DFT results

With r2SCAN+rVV10, we obtain for monoclinic CaSeO4·2H2O in C2/c an average Ca Bader charge of 1.68 e, an average H Bader charge of 0.63 e, an average Se Bader charge of 2.98 e and an average O Bader charge of -1.20 e. Calculations on orthorhombic LuCoGe2 in Cmcm with r²SCAN yield an average Lu Bader charge of 1.69 e, an average Co Bader charge of -0.63 e and an average Ge Bader charge of -0.53 e. With r²SCAN, we obtain for orthorhombic Ca7Ag3N2 in Cmmm a bulk modulus K of 46 GPa. With r²SCAN, we obtain for tetragonal SrPdCuSb2 in P4/nmm an average Sr Bader charge of 1.43 e, an average Pd Bader charge of -0.58 e, an average Cu Bader charge of -0.20 e and an average Sb Bader charge of -0.32 e.